Simulation summary

## anti-CdI2-type W2C
PBEsol results
heat of formation: -0.01 eV per atom
expt.: formation enthalpy -26.4 kJ/mol (298 K)

## Bi5SbTe9, 2D sheet, -1% in-plane biaxial strain
PBEsol results
strain-induced change in total energy: 1.513 meV/atom
mean in-plane stress (σxx + σyy)/2 (negative in compression): -0.745 N/m

## HfTa3NbC5 (Imm2)
PBE results
longest Nb bond length in the first coordination shell: 2.255 angstrom

## ZrTi5N6 (C2/m), under biaxial strain of +1% in the (001) plane
GFN1-xTB (tight binding) results
strain-induced change in total energy: 2.524 meV/atom
mean in-plane stress (negative in compression): 3.930 GPa